DFT results

Compound	Symmetry	Case	Method	Remark	Result
a-SiO2 (4.1 OH/nm²)	-	reaction O-H* + Ru(EtCp)2 → O-Ru(EtCp)* + EtCpH (Ru(EtCp)2 = bis(ethylcyclopentadienyl)ruthenium) at a full inhibitor layer of bis(dimethylamino)dimethylsilane (bound by SiMe2(NMe2)2 + H* → SiC4H12N* + C2H7N; 2.1 per nm²), less one molecule per cell,, supercell area 1.45 nm², p_gas = 10 Pa	transition-state theory on HSE06-D3(BJ)//r2SCAN+rVV10	not checked against measurements; one patch of a glass that a learned potential made; the reference layer relaxed to a lower form; the slab has a lower form; with estimated vibrations	log10(net TOF / s⁻¹) at 150 °C, without competing reactions -23.4; log10(net TOF / s⁻¹) at 250 °C, without competing reactions -18.7; log10(net TOF / s⁻¹) at 350 °C, without competing reactions -15.7
α-AlF3(01-12) at its fivefold site	-	ligand transfer F* + SnCl4 → Cl* + SnFCl3, which hands Cl to a top Al atom (originally bonded to 5 F), 1.92 nm² cell	RPBE//r2SCAN+rVV10	not checked against measurements; the ligand ends on another atom	energy of the separated products relative to the separated reactants 0.71 eV
ZnInGaO4	R3m	Ca on Ga's site, ordered model, charge -1, no free-carrier scattering, 1e20 defects/cm³, 300 K, relaxation-time approximation	HSE06 (partly with r2SCAN force constants) + T-matrix and Boltzmann transport	the same calculation in r2SCAN missed its lab check on dopants that give free carriers; the defect's scattering is probably a little low; the real, disordered material conducts heat much less well	phonon frequency at 50% thermal conductivity accumulation 1.7 THz; phonon MFP at 50% thermal conductivity accumulation 210 nm
XeF2/m-HfO2(-111), hydroxylated (terminal OH: 2.3 nm⁻², bridging OH: 2.3 nm⁻², H2O: 2.3 nm⁻²)	-	adsorbed as the whole molecule, 0.76 per square nanometre	HSE06-D3//r2SCAN+rVV10	not checked against measurements; at best metastable, as a reacted form is lower in r2SCAN+rVV10	Ead (negative values indicate attraction to the surface) -0.58 eV
the transition state of the gas-phase reaction Hf(CH3O)(MeCp)2(CH3) + SiH(NH2)3 → HfH(CH3O)(MeCp)2 + Si(CH3)(NH2)3	-	singlet path; second reactant: a molecular model of a hydride on nitride; surface modeled: silicon nitride	ωB97X-D3(BJ)	-	incipient Si–C bond distance 1.99 Å; Mayer bond order of the developing silicon–carbon bond 0.88
dissociative ionization of gaseous Zn(O2CH)2 to Zn(O2CH)⁺ + O2CH + 2e⁻ by electron impact	-	-	CCSD(T)//ωB97X-D3(BJ)	not checked against measurements	thermochemical threshold at 0 K 13.03 eV
polar orthorhombic (Pca21) HfO2 with Te on 6.25% of the cation sites	-	stress-free, one quasi-random Hf30Te2O64 cell, uniform polarization reversal through the tetragonal structure	DFT-r2SCAN	the same calculation in r2SCAN+rVV10 missed its lab check; the tetragonal structure is distorted; real films switch at far lower fields	intrinsic Ec from the steepest slope of the path (forward) 22.2 MV/cm; intrinsic Ec from the steepest slope of the path (backward) 22.5 MV/cm
InF3(01-12)	-	ligand transfer F* + SiCl4 → Cl* + SiFCl3, which hands Cl to a top In atom (originally bonded to 6 F), 1.17 nm² cell	r2SCAN+rVV10	not checked against measurements	binding energy of the reactant on the surface before reaction (negative if bound) -0.47 eV; energy of the separated products relative to the separated reactants -0.86 eV; energy change from the separated reactants to the products as adsorbed, desorption not included -1.06 eV; energy of the desorbed gaseous product relative to its adsorbed state 0.21 eV